First-principles data

Crystal & System & Theory & Result \\
\hline
SiOH adsorbed on Ru(10-15) & - & rev-vdW-DF2 & minimum adsorbate–surface Si–Ru distance 2.46 angstrom; length of the O–H bond in the adsorbed state 0.97 angstrom; length of the O–Si bond in the adsorbed state 1.66 angstrom \\
SiF3 adsorbed on Ru/Si-terminated CsCl-type RuSi(110) & - & rev-vdW-DF2 & minimum adsorbate–surface Si–Ru distance 2.39 angstrom; maximum F–Si bond distance in the adsorbate 1.62 angstrom \\
SiH$_{4}$ on clean RuAl(110) & coverage 1.00 per nm², reacted: split into SiH2 (on Ru) and 2 × H (on Ru), 2 Si-H bonds opened & rev-vdW-DF2 & shortest Si-Ru bond length between adsorbate and surface 2.41 angstrom \\